| Compound | System | Functional | Remark | Result |
|---|---|---|---|---|
| fluorinated monoclinic HfO2(-111) with 18.3 F per nm², after 4.6 exchanges per nm² of O for 2 F | one impact of a neutral 25 eV Ar atom, normal incidence, aimed 0.1 Å from the highest Hf atom, on a line passing 1.35 Å from F 1.2 Å above the top and 1.67 Å from F 1.0 Å above the top, slab at 0 K, depth measured below the host's highest atom, negative above it | r2SCAN molecular dynamics | one trajectory, not a mean | distance from the impinging particle to its closest neighbor after 42.8 fs of simulation time 2.32 Å; distance from the impinging particle to its closest neighbor after 53.2 fs of simulation time 2.83 Å; distance from the impinging particle to its closest neighbor after 64 fs of simulation time 3.33 Å; distance from the impinging particle to its closest neighbor after 74.9 fs of simulation time 3.90 Å |
| a-SiO2 with F (reconstructed) | one impact of a neutral 5 eV F atom, θ = 0° from the surface normal, impact parameter b = 0.56 Å (F, depth 1.4 Å) and 0.92 Å (Si, depth 2.3 Å), T_slab = 0 K, depth = 0 at the topmost host atom, negative above | r2SCAN molecular dynamics | one trajectory, not a mean; a learned potential made the glass | distance from the impinging particle to its closest neighbor after 88.6 fs of simulation time 1.68 Å; distance from the impinging particle to its closest neighbor after 112.6 fs of simulation time 1.52 Å; distance from the impinging particle to its closest neighbor after 154.5 fs of simulation time 1.60 Å; distance from the impinging particle to its closest neighbor after 196.5 fs of simulation time 1.67 Å |